DFT results

Within DFT-PBEsol, Mg3S2SeTe3Zn3 (space group Cm) (-1% uniaxial strain parallel to [010]) is found to have an E_strained − E_unstrained of 0.470 meV/atom and a uniaxial tensile stress (negative in compression) of -0.584 GPa.
MoPt (space group Pmma) (+1% uniaxial strain along [001]) was studied in PET-MAD-S 1.6 (machine-learned potential), where its E_strained − E_unstrained equals 1.824 meV/atom and its uniaxial tensile stress (negative in compression) equals 3.842 GPa.
ordered Ga0.5Al0.5N (space group P4/mmm) ((100) plane strained biaxially by -1%) was studied in DFT-PBEsol, where its E_strained − E_unstrained equals 3.746 meV/atom and its ⟨σ∥⟩ (tension positive) equals -6.288 GPa.
AlGa3Ge2Rb4Si2 (space group Imm2) (uniaxial [001] strain of +2.4%, laterally clamped) was studied in DFT-PBEsol, where its E_strained − E_unstrained equals 5.023 meV/atom and its uniaxial tensile stress (negative in compression) equals 2.141 GPa.
AlBi2O6Sc (space group R3) ((0001) plane strained biaxially by +1.5%) was studied in PET-OMAD-S (machine-learned potential), where its E_strained − E_unstrained equals 5.192 meV/atom and its ⟨σ∥⟩ (tension positive) equals 4.529 GPa.
Within rigid-ion Morse (force field), post-perovskite CaO3Sn (-2% uniaxial strain parallel to [100]) is found to have an E_strained − E_unstrained of 4.859 meV/atom and a uniaxial tensile stress (negative in compression) of -6.447 GPa.
stannite Cu2ZnGeSe4 (space group I-42m) (+2% biaxial strain in the (001) plane, other dimensions held) was studied in DFT-PBEsol, where its E_strained − E_unstrained equals 7.646 meV/atom and its ⟨σ∥⟩ (tension positive) equals 2.738 GPa.
Within OFR2, AlGaSSe2 (space group Cc) ((001) plane strained biaxially by -1.5%) is found to have an E_strained − E_unstrained of 4.006 meV/atom and a ⟨σ∥⟩ (tension positive) of -1.484 GPa.
Within r²SCAN+D3(BJ), AlInS3 (space group R3m) ((0001) plane strained biaxially by +0.75%) is found to have an E_strained − E_unstrained of 1.078 meV/atom and a ⟨σ∥⟩ (tension positive) of 1.090 GPa.
Within DFT (LDA), Ca2In2S5 (space group P-3m1) (+1.6% biaxial strain in the (0001) plane, other dimensions held) is found to have an E_strained − E_unstrained of 4.496 meV/atom and a ⟨σ∥⟩ (tension positive) of 1.815 GPa.
Cl4RbSTa (space group C2) ((010) plane strained biaxially by -1%) was studied in DFT-PBEsol, where its E_strained − E_unstrained equals 0.324 meV/atom and its ⟨σ∥⟩ (tension positive) equals -0.191 GPa.
CuKNa4O2Se (space group P4/mmm) (+3% uniaxial strain parallel to [001]) was studied in r²SCAN+rVV10, where its E_strained − E_unstrained equals 4.680 meV/atom and its uniaxial tensile stress (negative in compression) equals 2.332 GPa.
Within DFT (r2SCAN), ZnHgSeTe (space group P3m1) (+3% biaxial strain in the (001) plane, other dimensions held) is found to have an E_strained − E_unstrained of 16.34 meV/atom and a ⟨σ∥⟩ (tension positive) of 2.817 GPa.
Within SevenNet-0 (machine-learned potential), La4S2TeSeH4 (space group C2/m) (-0.75% biaxial strain in the (010) plane) is found to have an E_strained − E_unstrained of 0.883 meV/atom and a ⟨σ∥⟩ (tension positive) of -0.962 GPa.
AgCl6Cs2Rh (space group P-3m1) (biaxially strained by +2% in the (10-10) plane, cell otherwise fixed) was studied in DFT (r2SCAN), where its E_strained − E_unstrained equals 1.805 meV/atom and its ⟨σ∥⟩ (tension positive) equals 0.466 GPa.
Within MS-PBEl, zinc-blende SZn (space group F-43m) ((110) plane strained biaxially by -2%) is found to have an E_strained − E_unstrained of 7.193 meV/atom and a ⟨σ∥⟩ (tension positive) of -2.699 GPa.